Calculated properties

We ran r2SCAN+rVV10 on Hg2CdZnSe4 (space group #111) (temperature: 300) and found that its largest eigenvalue of κ_lat (r2SCAN, phonon BTE, T = 300 K) is 0.82 W/(m·K), its direction-averaged phonon thermal conductivity of the isotopically pure crystal at 300 K from the Boltzmann transport equation with r2SCAN is 0.73 W/(m·K), its Γ_4ph/Γ_total of heat-carrying phonons (r2SCAN+vdW, 300 K) is 44 %, its r2SCAN BTE mean free path Λ_50 at 50% thermal conductivity accumulation at 300 K is 5.4 nm, its κ_L along a at 300 K (BTE, r2SCAN) is 0.82 W/(m·K) and its κ_lat,b (300 K, BTE, r2SCAN) is 0.82 W/(m·K).